Computed values

tetragonal strontium orthostannate (Sr2SnO4) (P42/ncm, tetragonal), substitutional Lu impurity at the Sn site, site fraction 1/4 by DFT-r2SCAN -> total magnetic moment per cell 1.001 μ_B, maximum site-projected spin moment 0.232 μ_B
rhombohedral Ni2InTaO6 (R3, rhombohedral), substitutional Se impurity at the O site (site 1 of 2), site fraction 1/24 by DFT-PBEsol -> total magnetic moment per cell 0.000 μ_B, maximum site-projected spin moment 1.418 μ_B
tetragonal lead squarate (PbC4O4) (I41/amd, tetragonal), neutral vacant C site (3-fold site), cell size N_atoms = 36 by DFT-r2SCAN -> total magnetic moment per cell 2 μ_B, maximum site-projected spin moment 0.686 μ_B
rhombohedral YC3O6H3 (R3m, rhombohedral), neutral vacant C site, cell size N_atoms = 26 by WC -> total magnetic moment per cell 2 μ_B, maximum site-projected spin moment 0.771 μ_B
cubic SrTiO3 (Pm-3m), Ir substituting for Ti, 1 in 8 by r2SCAN+rVV10 -> total magnetic moment per cell 1 μ_B, maximum site-projected spin moment 0.517 μ_B
tetragonal scandium oxyfluoride (ScOF) (P41212, tetragonal), substitutional Cl impurity at the O site, 25% Cl doping by r2SCAN+D3(BJ)-ATM -> total magnetic moment per cell 1 μ_B, maximum site-projected spin moment 0.226 μ_B
PbCO2Cl (C2/m), B substituting for C, 1 in 8 by optB86b-vdW -> total magnetic moment per cell 1 μ_B, maximum site-projected spin moment 0.157 μ_B
triclinic magnesium pyrovanadate (Mg2V2O7) (P-1, triclinic), substitutional As impurity at the O site (site 2 of 7), 7.14% As doping by PBEsol+U -> total magnetic moment per cell 1 μ_B, maximum site-projected spin moment 0.957 μ_B
tetragonal KAg2VO4 (I-42m, tetragonal), neutral antisite vanadium on the Ag sublattice, cell size N_atoms = 32 by OFR2 (remark: doubtful: the moment doesn't fit the electron count, so bands are partly filled on this k-mesh) -> total magnetic moment per cell 3.775 μ_B, maximum site-projected spin moment 1.825 μ_B
trigonal CsNaPH (P3m1, trigonal), substitutional Ge impurity at the P site, 11.1% Ge doping by DFT-PBEsol -> total magnetic moment per cell 1 μ_B, maximum site-projected spin moment 0.058 μ_B
Ga2SeS (R3m), neutral Ga-on-S antisite, 28-atom cell by DFT (LDA) (remark: doubtful) -> total magnetic moment per cell 0.001 μ_B, maximum site-projected spin moment 0.000 μ_B
monoclinic strontium tungstate (SrWO4) (C2/c, monoclinic), substitutional In impurity at the W site, site fraction 1/4 by HLE16 -> total magnetic moment per cell 3 μ_B, maximum site-projected spin moment 0.818 μ_B
chalcopyrite-type zinc tin antimonide, substitutional Ta impurity at the Sn site, site fraction 1/8 by Hartree-Fock -> total magnetic moment per cell 1 μ_B, maximum site-projected spin moment 0.895 μ_B
orthorhombic Ga2AlSb3 (Pmm2, orthorhombic), neutral antisite Ga on the Sb sublattice (site 1 of 4), cell size N_atoms = 24 by DFT-PBEsol (remark: doubtful) -> total magnetic moment per cell 0.419 μ_B, maximum site-projected spin moment 0.053 μ_B
AgBiSF2 (Cmcm), Sb substituting for S, 1 in 6 by DFT-r2SCAN -> total magnetic moment per cell 1 μ_B, maximum site-projected spin moment 0.293 μ_B
Cs3Li2Br5 (Imm2), neutral Li vacancy, 30-atom cell by DFT-r2SCAN -> total magnetic moment per cell 1 μ_B, maximum site-projected spin moment 0.383 μ_B